Calculated properties

a-ZrF$_{4}$, reaction Zr* + 4 F* + 2 SiBr4(g) → Zr vacancy + ZrF2Br2(g) + 2 SiFBr3(g) at a top Zr atom (originally bonded to 6 F), 1.39 nm² cell / RPBE//r2SCAN+rVV10 (remark: r2SCAN+rVV10 missed its lab check on which materials etch; one site of one small amorphous model) / overall energy of reaction per atom etched: 0.89 eV
MgCl$_{2}$ (bulk) [R-3m], etch reaction MgCl2(s) + 2 CH3SH(g) → Mg(SCH3)2(g) + 2 HCl(g) / r2SCAN+rVV10 / overall energy of reaction per atom etched: 4.54 eV